formula; symmetry; method; formation energy per atom [eV per atom]
rhombohedral Na2Au3Sn; R-3m; r²SCAN; -0.35